RPBE on rescaled r²SCAN geometries run on Ta (tantalum) (space group Im-3m, #229), freestanding 0.98-nm-diameter nanowire oriented along the [111] direction, 12-atom repeat unit (remark: not checked against measurements) finished: excess energy over the bulk crystal (0 K) = 1.121 eV/atom, excess energy per nominal surface area (0 K) = 2.39 J/m²
PBEsol on rescaled r²SCAN geometries run on Os (space group P63/mmc), free-standing 1.5 nm diameter [0001] nanowire, 54 atoms per repeat (remark: not checked against measurements) finished: excess energy over the bulk crystal (0 K) = 1.003 eV/atom, excess energy per nominal surface area (0 K) = 4.31 J/m²
PBEsol on rescaled r²SCAN geometries run on Al (aluminum) (space group Fm-3m, #225), freestanding 2.35-nm-diameter nanowire oriented along the [100] direction, 109-atom repeat unit (remark: not checked against measurements) finished: excess energy over the bulk crystal (0 K) = 0.204 eV/atom, excess energy per nominal surface area (0 K) = 1.19 J/m²
RPBE on rescaled r²SCAN geometries run on WC (tungsten carbide) (space group P-6m2, #187), isolated 0.44 nm thick (11-20) slab, thickness of 3 atomic planes (remark: not checked against measurements) finished: excess energy over the bulk crystal (0 K) = 1.076 eV/atom, excess energy per nominal surface area (0 K) = 3.56 J/m²
DFT (r2SCAN) run on Rh (rhodium) (space group Fm-3m, #225), freestanding 0.63-nm-diameter nanowire oriented along the [110] direction, 6-atom repeat unit (remark: not checked against measurements; magnetic here, unlike the bulk, perhaps spuriously) finished: excess energy over the bulk crystal (0 K) = 1.418 eV/atom, excess energy per nominal surface area (0 K) = 2.58 J/m²
r²SCAN on rescaled PBEsol geometries run on CoAl (cobalt aluminide) (space group Pm-3m, #221), isolated 1.4 nm thick (110) slab, thickness of 7 atomic planes (remark: not checked against measurements) finished: excess energy over the bulk crystal (0 K) = 0.244 eV/atom, excess energy per nominal surface area (0 K) = 2.43 J/m²
DFT (r2SCAN) run on RuAl (ruthenium aluminide) (space group Pm-3m, #221), isolated 3.13 nm thick (100) slab, atomic layers: 21, termination: Al on both faces (remark: not checked against measurements) finished: excess energy over the bulk crystal (0 K, surplus atoms referred to Al metal) = 0.034 eV/atom, excess energy per nominal surface area (0 K, surplus atoms referred to Al metal) = 0.64 J/m²
r²SCAN on rescaled PBEsol geometries run on Co (space group P63/mmc), free-standing 0.4 nm thick (0001) film, 2 atomic layers (remark: not checked against measurements) finished: excess energy over the bulk crystal (0 K) = 0.724 eV/atom, excess energy per nominal surface area (0 K) = 2.18 J/m²
RPBE on rescaled r²SCAN geometries run on TiSi2 (titanium disilicide) (space group Fddd, #70), freestanding 0.58-nm-diameter nanowire oriented along the [100] direction, axes chosen so that a < b < c, 9-atom Ti3Si6 repeat unit (remark: not checked against measurements; partly reconstructed from the ideal cut) finished: excess energy over the bulk crystal (0 K) = 0.995 eV/atom, excess energy per nominal surface area (0 K) = 1.62 J/m²
DFT (r2SCAN) run on Cu (copper) (space group Fm-3m, #225), isolated 0.54 nm thick (100) slab, thickness of 3 atomic planes (remark: not checked against measurements) finished: excess energy over the bulk crystal (0 K) = 0.457 eV/atom, excess energy per nominal surface area (0 K) = 1.72 J/m²
PBEsol on rescaled r²SCAN geometries run on Al3Sc (scandium trialuminide) (space group Pm-3m, #221), freestanding 0.92-nm-diameter nanowire oriented along the [100] direction, modeled as a periodic Al12Sc4 cell of 16 atoms (remark: not checked against measurements) finished: excess energy over the bulk crystal (0 K) = 0.828 eV/atom, excess energy per nominal surface area (0 K) = 1.81 J/m²
DFT (r2SCAN) run on RhAl (rhodium aluminide) (space group Pm-3m, #221), isolated 1.89 nm thick (110) slab, thickness of 9 atomic planes (remark: not checked against measurements) finished: excess energy over the bulk crystal (0 K) = 0.171 eV/atom, excess energy per nominal surface area (0 K) = 1.97 J/m²
PBEsol on rescaled r²SCAN geometries run on Au (space group Fm-3m), free-standing 1.32 nm diameter [100] nanowire, 32 atoms per repeat (remark: not checked against measurements) finished: excess energy over the bulk crystal (0 K) = 0.426 eV/atom, excess energy per nominal surface area (0 K) = 1.31 J/m²
r²SCAN on rescaled PBEsol geometries run on Pt (platinum) (space group Fm-3m, #225), isolated 0.68 nm thick (111) slab, thickness of 3 atomic planes (remark: not checked against measurements) finished: excess energy over the bulk crystal (0 K) = 0.486 eV/atom, excess energy per nominal surface area (0 K) = 1.74 J/m²
PBEsol on rescaled r²SCAN geometries run on RuSi (ruthenium monosilicide) (space group Pm-3m, #221), freestanding 0.93-nm-diameter nanowire oriented along the [100] direction, modeled as a periodic Ru8Si8 cell of 16 atoms (remark: not checked against measurements) finished: excess energy over the bulk crystal (0 K) = 0.822 eV/atom, excess energy per nominal surface area (0 K) = 2.48 J/m²
DFT (r2SCAN) run on CoSi2 (space group Fm-3m), free-standing 4.91 nm thick (111) film, 48 atomic layers, both faces Si-terminated and cut 0.77 Å above the next Co layer (remark: not checked against measurements) finished: excess energy over the bulk crystal (0 K) = 0.054 eV/atom, excess energy per nominal surface area (0 K) = 1.70 J/m²
PBEsol on rescaled r²SCAN geometries run on TaP (space group I41md), free-standing 0.78 nm diameter [100] nanowire, 10 atoms per repeat, as Ta5P5 (remark: not checked against measurements) finished: excess energy over the bulk crystal (0 K) = 1.174 eV/atom, excess energy per nominal surface area (0 K) = 2.35 J/m²
PBEsol on rescaled r²SCAN geometries run on Mo3Si (trimolybdenum silicide) (space group Pm-3n, #223), isolated 0.43 nm thick (110) slab, atomic layers: 5, termination: Si on both faces (remark: not checked against measurements) finished: excess energy over the bulk crystal (0 K, surplus atoms referred to diamond Si) = 0.730 eV/atom, excess energy per nominal surface area (0 K, surplus atoms referred to diamond Si) = 1.75 J/m²
RPBE on rescaled r²SCAN geometries run on CuAl2 (space group I4/mcm), free-standing 0.8 nm diameter [100] nanowire, 21 atoms per repeat, as Al14Cu7 (remark: not checked against measurements) finished: excess energy over the bulk crystal (0 K) = 0.523 eV/atom, excess energy per nominal surface area (0 K) = 1.12 J/m²
PBEsol on rescaled r²SCAN geometries run on TiSi (space group Pnma), free-standing 0.45 nm diameter [010] nanowire, 4 atoms per repeat, as Ti2Si2 (remark: not checked against measurements) finished: excess energy over the bulk crystal (0 K) = 2.085 eV/atom, excess energy per nominal surface area (0 K) = 2.60 J/m²
PBEsol on rescaled r²SCAN geometries run on Ru (ruthenium) (space group P6_3/mmc, #194), isolated 1.07 nm thick (0001) slab, thickness of 5 atomic planes (remark: not checked against measurements) finished: excess energy over the bulk crystal (0 K) = 0.479 eV/atom, excess energy per nominal surface area (0 K) = 3.05 J/m²
DFT (r2SCAN) run on PtAl (space group P2_13, #198), isolated 0.98 nm thick (100) slab, 8 atomic planes, top and bottom Al/Pt-terminated and truncated 0.92 Å above the next Al/Pt plane (remark: not checked against measurements) finished: excess energy over the bulk crystal (0 K) = 0.288 eV/atom, excess energy per nominal surface area (0 K) = 1.55 J/m²
RPBE on rescaled r²SCAN geometries run on TaN (tantalum nitride) (space group P-6m2, #187), freestanding 0.75-nm-diameter nanowire oriented along the [2-1-10] direction, modeled as a periodic Ta6N6 cell of 12 atoms (remark: not checked against measurements) finished: excess energy over the bulk crystal (0 K) = 1.044 eV/atom, excess energy per nominal surface area (0 K) = 2.86 J/m²
PBEsol on rescaled r²SCAN geometries run on MoSi2 (space group I4/mmm), free-standing 2.96 nm thick (101) film, 30 atomic layers, both faces Si-terminated and cut 0.99 Å above the next Mo layer (remark: not checked against measurements) finished: excess energy over the bulk crystal (0 K) = 0.141 eV/atom, excess energy per nominal surface area (0 K) = 2.51 J/m²
DFT (r2SCAN) run on TiN (titanium nitride) (space group Fm-3m, #225), isolated 2.33 nm thick (100) slab, thickness of 11 atomic planes (remark: not checked against measurements) finished: excess energy over the bulk crystal (0 K) = 0.074 eV/atom, excess energy per nominal surface area (0 K) = 1.46 J/m²
RPBE on rescaled r²SCAN geometries run on Mo (molybdenum) (space group Im-3m, #229), isolated 1.34 nm thick (110) slab, thickness of 6 atomic planes (remark: not checked against measurements) finished: excess energy over the bulk crystal (0 K) = 0.392 eV/atom, excess energy per nominal surface area (0 K) = 2.65 J/m²
PBEsol on rescaled r²SCAN geometries run on WSi2 (tungsten disilicide) (space group I4/mmm, #139), freestanding 0.77-nm-diameter nanowire oriented along the [001] direction, modeled as a periodic W9Si18 cell of 27 atoms (remark: not checked against measurements; run without spin, though it may be magnetic) finished: excess energy over the bulk crystal (0 K) = 1.133 eV/atom, excess energy per nominal surface area (0 K) = 2.61 J/m²
PBEsol on rescaled r²SCAN geometries run on MoP (molybdenum phosphide) (space group P-6m2, #187), isolated 0.56 nm thick (10-10) slab, P-terminated upper face, dissimilar lower face, 4 atomic layers (remark: not checked against measurements) finished: excess energy over the bulk crystal (0 K) = 0.756 eV/atom, excess energy per nominal surface area (0 K) = 2.39 J/m²
DFT (r2SCAN) run on Ir (iridium) (space group Fm-3m, #225), isolated 1.11 nm thick (111) slab, thickness of 5 atomic planes (remark: not checked against measurements) finished: excess energy over the bulk crystal (0 K) = 0.401 eV/atom, excess energy per nominal surface area (0 K) = 2.50 J/m²
PBEsol on rescaled r²SCAN geometries run on Ag (silver) (space group Fm-3m, #225), isolated 0.71 nm thick (111) slab, thickness of 3 atomic planes (remark: not checked against measurements) finished: excess energy over the bulk crystal (0 K) = 0.298 eV/atom, excess energy per nominal surface area (0 K) = 1.01 J/m²
RPBE on rescaled r²SCAN geometries run on NiAl (nickel monoaluminide) (space group Pm-3m, #221), isolated 2.23 nm thick (110) slab, thickness of 11 atomic planes (remark: not checked against measurements) finished: excess energy over the bulk crystal (0 K) = 0.098 eV/atom, excess energy per nominal surface area (0 K) = 1.44 J/m²
RPBE on rescaled r²SCAN geometries run on W (tungsten) (space group Im-3m, #229), isolated 0.48 nm thick (100) slab, thickness of 3 atomic planes (remark: not checked against measurements) finished: excess energy over the bulk crystal (0 K) = 1.700 eV/atom, excess energy per nominal surface area (0 K) = 3.99 J/m²